Simulation summary

Compound  Symmetry  Case  Theory  Distance from the Li atom to its nearest neighbour, O (charge +1) [Å]  Displacement of the Li atom from the lattice site (charge +1) [Å]  Distance from the Li atom to its nearest neighbour, O (charge -1) [Å]  Displacement of the Li atom from the lattice site (charge -1) [Å]
ordered inverse spinel Zn$_{2}$SnO$_{4}$  P4$_{1}$22  Li on the Zn site, on the 4a site with 6 O neighbours at a mean 2.12 Å  HSE06  1.94  0.30  2.04  0.03